Compound & Symmetry & Case & Theory & Remark & Result \\
\hline
InP & F-43m & As on In's site at the coherent twin boundary on (111), a rotation twin, charge 0 & r2SCAN (VASP) & not checked against measurements & E_seg at the site nearest the fault plane, negative for binding -0.017 eV; segregation energy at the lowest-energy site near the fault (negative = bound) -0.054 eV; change in the fault energy per 1% of sites (of the In sites, estimated for a dilute random solution) -0.8 mJ/m² \\
Co/Si-terminated CoSi(100) with one Co atom 0.9 Å below the surface replaced by As & - & As shifts off the site during geometry optimization & r2SCAN+rVV10 on rescaled rev-vdW-DF2 geometries & the same calculation in rev-vdW-DF2 missed its lab check on pure metals; the slab may have a lower magnetic state & energy of the impurity at this site relative to the same kind of site 4.3 Å deep (negative means more stable here) -4.68 eV \\
Nb & Im-3m & Ca on Nb's site at the top of the slip by 1/2[1-11] on (110) & RPBE on r2SCAN geometries & not checked against measurements & E_seg at the site nearest the fault plane, negative for binding -0.510 eV \\
ZnTe & F-43m & Sb on Te's site at the coherent twin boundary on (111), a rotation twin, charge -1 & HSE06 on r2SCAN geometries & not checked against measurements & dopant segregation energy at the site closest to the fault plane, taken from the side of the polar fault with the lower dopant energy, negative values meaning segregation is favored 0.011 eV; dopant segregation energy at the most favorable site near the fault, taken from the side of the polar fault with the lower dopant energy, negative values meaning segregation is favored 0.000 eV \\
Ru & P63/mmc & Li on Ru's site at the top of the slip by 1/3[1-100] on (0001) & r²SCAN & not checked against measurements; the reference site may not be converged & E_seg at the site nearest the fault plane, negative for binding -0.576 eV; change in fault energy per 1% of sites, estimated for a dilute random solid solution -24.6 mJ/m² \\
Cu & Fm-3m & Mo on Cu's site at the extrinsic stacking fault on (111) & PBEsol on r2SCAN geometries & not checked against measurements & E_seg at the site nearest the fault plane, negative for binding 0.010 eV; segregation energy at the lowest-energy site near the fault (negative = bound) -0.003 eV \\
B in place of one Ti atom 0.2 Å below the TiN(100) surface & - & B shifts off the site during geometry optimization & r2SCAN+rVV10 on rescaled rev-vdW-DF2 geometries & the same calculation in rev-vdW-DF2 missed its lab check on pure metals; run without spin, though it may be magnetic; reference state: run without spin, though it may be magnetic & energy of the impurity at this site relative to the same kind of site 4.2 Å deep (negative means more stable here) -0.37 eV \\
Al & Fm-3m & Bi on Al's site at the top of the slip by 1/6[11-2] on (111) & RPBE on r2SCAN geometries & not checked against measurements & E_seg at the site nearest the fault plane, negative for binding -0.241 eV \\